First-principles data

With r2SCAN on r2SCAN+rVV10 geometries, we obtain for a C atom (in a molecule with no bond to the surface; bonded to 2 O and C) of intact adsorbed CF3COOH on α-cristobalite SiO2(101) with 4.9 single silanols per nm² (coverage 0.61 per nm²) a Bader charge of C (ground state) of 1.75 e.